DFT results

## BiTh2N2 (space group I4/mmm), (103) surface
r2SCAN+rVV10 results
E_surf: 1.1 J m-2

## Ti₅SbTe₂ (111) surface (space group I4/mcm)
r²SCAN results
E_surf: 0.8 J m-2

## ZnAl₂Rh₂O₇ (101̄0) surface (space group P6₃mc)
r²SCAN results
E_surf: 2.2 J m-2

## NbRh (001) surface (space group Pmma)
GGA-PBE results
E_surf: 2.2 J m-2

## K₇LiSc₈Cl₁₆F₁₆ (010) surface (space group C2)
r²SCAN results
E_surf: 0.3 J m-2

## Pt₂ZrAl (100) surface (space group Fm3̄m)
r²SCAN results
E_surf: 1.7 J m-2

## Th2Ga3 (space group Cmcm), (010) surface
GGA-PBE results
E_surf: 1.1 J m-2

## Nb4PtSiSb2 (space group I4/mcm), (110) surface
r²SCAN results
E_surf: 1.0 J m-2

## Ra₂Ir (111) surface (space group Fm3̄m)
r2SCAN+rVV10 results
E_surf: 0.5 J m-2

## Rh₂CdGe (110) surface (space group P4/mmm)
r²SCAN results
E_surf: 1.4 J m-2

## CaAuPb (space group Pnma), (101) surface, another cut
r²SCAN results
E_surf: 0.7 J m-2

## ZrZn₂Al (331) surface (space group Fm3̄m)
GGA-PBE results
E_surf: 0.6 J m-2

## Sc3PbC (space group Pm-3m), (100) surface
r²SCAN results
E_surf: 1.3 J m-2

## LaIrAl (101) surface (space group Pnma)
r²SCAN results
E_surf: 1.0 J m-2

## CsAu₂Sn₂ (0001) surface (space group P3̄m1)
r²SCAN results
E_surf: 0.2 J m-2

## La₃Lu (111) surface (space group Pm3̄m)
GGA-PBE results
E_surf: 0.8 J m-2

## cubic rhenium trioxide (110) surface
r²SCAN results
E_surf: 0.9 J m-2

## BaPt₂Al₂ (103) surface (space group P4/nmm)
r²SCAN results
E_surf: 0.8 J m-2

## Pd2Pt3Ga (space group Cm), (001) surface
r²SCAN results
E_surf: 1.4 J m-2

## L21 Au₂ZrIn (110) surface
r²SCAN results
E_surf: 1.1 J m-2

## ScAg₂In (110) surface (space group Fm3̄m)
r2SCAN+rVV10 results
E_surf: 1.4 J m-2

## Cs₃Ir₄Sn₄ (110) surface (space group I4̄3m)
r2SCAN+rVV10 results
E_surf: 0.4 J m-2

## KPt₂ (0001) surface (space group P6/mmm)
GGA-PBE results
E_surf: 0.4 J m-2

## La5P4Se (space group Immm), (010) surface
r2SCAN+rVV10 results
E_surf: 0.8 J m-2

## Li₃Pd (111) surface (space group Fm3̄m)
r²SCAN results
E_surf: 0.7 J m-2

## ThN₂H₂ (101̄) surface (space group P2₁/m)
r2SCAN+rVV10 results
E_surf: 0.5 J m-2

## RaPd₂P₂ (111) surface (space group P4/nmm)
r²SCAN results
E_surf: 0.6 J m-2

## niobium oxytrichloride (NbOCl₃) (space group Cc), (021) surface
r2SCAN+rVV10 results
E_surf: 0.2 J m-2

## SrPd₂As₂ (001) surface (space group P4/mmm)
r²SCAN results
E_surf: 0.7 J m-2

## AcPdP (011) surface (space group Immm)
r²SCAN results
E_surf: 0.7 J m-2

## BaLuPt₂ (010) surface (space group Pmn2₁)
r²SCAN results
E_surf: 0.6 J m-2

## LaHfRh₂ (010) surface (space group Cmcm)
r2SCAN+rVV10 results
E_surf: 0.9 J m-2